DFT results

product complex of the gas-phase protolysis Nb((CH3)3CN)(N(CH3)2)3 + N2H4 → Nb((CH3)3CN)(N(CH3)2)2(NH2NH) + HN(CH3)2, singlet | PW6B95-D3(BJ)//ωB97X-D3(BJ) (remark: not checked against measurements) | 298 K enthalpy referenced to the isolated reactants -61.8 kJ mol⁻¹
post-reactive complex in the gas-phase reaction of ReF6 with H2O2 to give Re(OOH)F5 and HF, doublet | r2SCAN-D4//ωB97X-D3(BJ) (remark: not checked against measurements; strong spin-orbit coupling is left out) | 298 K enthalpy referenced to the isolated reactants -73.2 kJ mol⁻¹
intermediate species in the vapor-phase ligand exchange of Zr(CH3)F3 with Al(CH3)3 producing Zr(CH3)2F2 and Al(CH3)2F, singlet, with both the old and the new bonds, off the path | r2SCAN-D4//ωB97X-D3(BJ) (remark: not checked against measurements) | 298 K enthalpy referenced to the isolated reactants -83.6 kJ mol⁻¹
the reactant complex of the gas-phase abstraction Nb(N(CH3)2)5 + H → Nb(CH3NCH2)(N(CH3)2)4 + H2, doublet | PW6B95-D3(BJ)//ωB97X-D3(BJ) (remark: not checked against measurements) | 298 K enthalpy referenced to the isolated reactants -55.3 kJ mol⁻¹
intermediate of the gas-phase ligand exchange Mo((CH3)3CN)2(N(CH3)2)2 + AlH(CH3)2 → MoH((CH3)3CN)2(N(CH3)2) + Al(N(CH3)2)(CH3)2, singlet, with both the old and the new bonds | ωB97M-V//ωB97X-D3(BJ) (remark: not checked against measurements) | 298 K enthalpy referenced to the isolated reactants -140.9 kJ mol⁻¹
product complex that precedes separation into SiCl(OCH3)2(CH2CH2CH3) and Si(OCH3)(OSiH3)3 in the vapor-phase Si(OCH3)3(CH2CH2CH3) + SiCl(OSiH3)3 reaction, singlet; second reactant: a molecular model of a chloride; surface modeled: silica | PBE0-D3(BJ)//ωB97X-D3(BJ) (remark: not checked against measurements) | 298 K enthalpy referenced to the isolated reactants -45.9 kJ mol⁻¹
the reactant complex of the gas-phase ligand exchange Ir(Me-amd)(CO)2 + AlH3 → IrH(CO)2 + AlH2(Me-amd), singlet; Me-amd: N,N'-dimethylacetamidinate | PBE0-D3(BJ)//ωB97X-D3(BJ) (remark: not checked against measurements) | 298 K enthalpy referenced to the isolated reactants -104.9 kJ mol⁻¹
Hf(OH)2F2···H2O precursor complex on the gas-phase protolysis pathway to Hf(OH)3F + HF, singlet | PW6B95-D3(BJ)//ωB97X-D3(BJ) (remark: not checked against measurements) | 298 K enthalpy referenced to the isolated reactants -56.9 kJ mol⁻¹
the reactant complex of the gas-phase protolysis RuF5 + CH3CH(CH3)OH → Ru(CH3CH(CH3)O)F4 + HF, quartet | PW6B95-D3(BJ)//ωB97X-D3(BJ) (remark: not checked against measurements) | 298 K enthalpy referenced to the isolated reactants -167.6 kJ mol⁻¹
SiBr3CH2CH3···Al(C2H5)2Br product complex formed by gas-phase ligand exchange between SiBr4 and Al(C2H5)3, singlet | PW6B95-D3(BJ)//ωB97X-D3(BJ) (remark: not checked against measurements) | 298 K enthalpy referenced to the isolated reactants -164.5 kJ mol⁻¹
the reactant complex of the gas-phase oxidative addition Ir(C2H4)Cp + HBr → IrH(C2H4)CpBr, singlet | PW6B95-D3(BJ)//ωB97X-D3(BJ) (remark: not checked against measurements) | 298 K enthalpy referenced to the isolated reactants -56.2 kJ mol⁻¹
association complex formed by Rh(CH3)2Cl and Al(CH3)3 in the gas phase before they exchange ligands to yield Rh(CH3)3 and Al(CH3)2Cl, singlet | r2SCAN-D4//ωB97X-D3(BJ) (remark: not checked against measurements) | 298 K enthalpy referenced to the isolated reactants -112.7 kJ mol⁻¹
product complex of the gas-phase protolysis Rh(Me-amd)(CO)2 + HBr → RhBr(CO)2 + HMe-amd, singlet; HMe-amd: N,N'-dimethylacetamidine, Me-amd: N,N'-dimethylacetamidinate | PW6B95-D3(BJ)//ωB97X-D3(BJ) (remark: not checked against measurements) | 298 K enthalpy referenced to the isolated reactants -151.6 kJ mol⁻¹
GeCl3CH3···In(CH3)2Cl product complex formed by gas-phase ligand exchange between GeCl4 and In(CH3)3, singlet | r2SCAN-D4//ωB97X-D3(BJ) (remark: not checked against measurements) | 298 K enthalpy referenced to the isolated reactants -150.2 kJ mol⁻¹
V(N(CH3)2)4·CH3OH reactant complex preceding gas-phase protolysis to V(N(CH3)2)3(CH3O) + HN(CH3)2, doublet | PBE0-D3(BJ)//ωB97X-D3(BJ) (remark: not checked against measurements) | 298 K enthalpy referenced to the isolated reactants -26.0 kJ mol⁻¹
Nb(NH2)Cl4···NH3 precursor complex on the gas-phase protolysis pathway to Nb(NH2)2Cl3 + HCl, singlet | PW6B95-D3(BJ)//ωB97X-D3(BJ) (remark: not checked against measurements) | 298 K enthalpy referenced to the isolated reactants -81.7 kJ mol⁻¹
product complex of the gas-phase ligand exchange Ru(CH2CHCH2)2(cod) + BH3 → RuH(CH2CHCH2)(cod) + BH2CH2CHCH2, singlet; cod: 1,5-cyclooctadiene | PW6B95-D3(BJ)//ωB97X-D3(BJ) (remark: not checked against measurements) | 298 K enthalpy referenced to the isolated reactants -99.2 kJ mol⁻¹
product complex of the gas-phase ligand exchange Nb((CH3)3CN)(N(CH3)2)3 + BCl3 → Nb((CH3)3CN)(N(CH3)2)2Cl + BCl2N(CH3)2, singlet | PBE0-D3(BJ)//ωB97X-D3(BJ) (remark: not checked against measurements) | 298 K enthalpy referenced to the isolated reactants -272.9 kJ mol⁻¹
the product complex of the gas-phase protolysis MoCp2Cl2 + HI → MoCp2ClI + HCl, singlet | ωB97M-V//ωB97X-D3(BJ) (remark: not checked against measurements) | 298 K enthalpy referenced to the isolated reactants -57.3 kJ mol⁻¹
reactant complex of the gas-phase abstraction Ir(acac)(cod) + CH3 → Ir(CH3C(O)CHC(CH2)O)(cod) + CH4, doublet; acac: acetylacetonate, cod: 1,5-cyclooctadiene | r2SCAN-D4//ωB97X-D3(BJ) (remark: not checked against measurements) | 298 K enthalpy referenced to the isolated reactants -70.9 kJ mol⁻¹
association complex formed by IrH3F3 and AlH3 in the gas phase before they exchange ligands to yield IrH4F2 and AlH2F, quartet | ωB97M-V//ωB97X-D3(BJ) (remark: not checked against measurements; a species has a lower, rearranged form; strong spin-orbit coupling is left out; a species is a high-lying quartet, not what would really form) | 298 K enthalpy referenced to the isolated reactants -282.4 kJ mol⁻¹
GaF3···CH3SH precursor complex on the gas-phase protolysis pathway to Ga(CH3S)F2 + HF, singlet | PW6B95-D3(BJ)//ωB97X-D3(BJ) (remark: not checked against measurements) | 298 K enthalpy referenced to the isolated reactants -105.9 kJ mol⁻¹
reactant complex of the gas-phase silylation Ni(acac)2 + SiH2Cl2 → Ni(SiHCl2)(acac) + Hacac, triplet; Hacac: acetylacetone (enol), acac: acetylacetonate | ωB97M-V//ωB97X-D3(BJ) (ωB97X-V for some structures) (remark: not checked against measurements; a ground state's spin is unsure) | 298 K enthalpy referenced to the isolated reactants -35.0 kJ mol⁻¹
reactant complex of the gas-phase oxidative addition Ru(dmbd)(CO)2 + PH3 → RuH(dmbd)(PH2)(CO)2, singlet; dmbd: 2,3-dimethylbutadiene | r2SCAN-D4//ωB97X-D3(BJ) (remark: not checked against measurements) | 298 K enthalpy referenced to the isolated reactants -157.7 kJ mol⁻¹